Calculated properties

Q: What does HSE06-D3(BJ)//r²SCAN+rVV10 give for the reaction Al(OCH3)3* → Al vacancy + Al(OCH3)3(g) at a top Al atom (originally bonded to 4 F and 2 O) on AlOF in the amorphous phase (reconstructed surface, 1.39 nm² cell) (remark: not checked against measurements; one site of one small amorphous model)?
A: The energy to desorb the etch product is 6.36 eV.

Task: estimate the RPBE ΔSCF on r²SCAN+rVV10 geometries result for a surface Ta atom (bonded to 5 N, and to Si of the adsorbate; 0.6 Å below the adsorbate-free surface's top heavy atom) beside reacted SiMe3Cl (split into C3H9Si (on Ta) and Cl (on Ta)) on clean (100) facet of the cubic polymorph of TaN (distorted structure) (surface concentration Γ = 0.65 nm⁻²) (remark: its lab check passed, but had no case like this; the thin slab distorts; the surface is metastable, as it has a lower form; the slab is probably too thin, so it may be 0.4 eV off; its calibration, in a metal, may not carry over; other products may be lower).
Answer: Ta 4f7/2 core-level binding energy (CLBE, Fermi-level reference, aligned to one measured peak) 23.53 eV

Task: estimate the r²SCAN ΔSCF result for an In atom (neighbours O at 2.04, 2.08, 2.19, 2.19 and 2.33 Å; nearest metal In at 3.17 Å; 2.91 Å from the defect) at interstitial H (charge +1; as a hydroxyl; nearest metals In at 2.6 Å, In at 2.8 Å, In at 2.9 Å, In at 3.2 Å and In at 3.3 Å) in amorphous In2O3 (remark: not checked against measurements; a learned potential made the glass; without the cell's charged background, about 0.2 eV higher per unit of positive charge).
Answer: ΔEB(In 3d) with respect to the pristine-film In average 0.06 eV

Q: What does r2SCAN give for an O atom (neighbours Ga at 1.97 Å (which has 5 O), Ga at 2.07 Å (4 O), Zn at 2.14 Å (4 O), In at 2.14 Å (4 O); 2.35 Å from the defect) with the most spin in its sphere at an O vacancy (charge +1; the missing O was bonded to 1 In, 1 Ga and 1 Zn; nearest metals Ga at 1.7 Å, Zn at 1.9 Å, In at 2.1 Å, Zn at 3.3 Å and In at 3.4 Å) in a-InGaZnO (In:Ga:Zn = 2:1:2) (remark: not checked against measurements; a learned potential made the glass; this form is never the stable one in HSE06)?
A: The ¹⁷O a_iso is -101 MHz, the principal value of A(¹⁷O) with the smallest magnitude is -85.0 MHz, the ¹⁷O hyperfine principal value (intermediate in magnitude) is -86.0 MHz and the largest-magnitude principal component of the oxygen-17 hyperfine interaction is -132 MHz.